Simulation summary

SevenNet-0 (machine-learned potential) gives Ti7Fe6 [R-3m, #166] a volume of 13.4 Å³/atom.